| Formula | Symmetry | Theory | Electron band mass [mₑ] |
|---|---|---|---|
| KGaF4 | I4/mcm | GGA-PBE | 0.74 |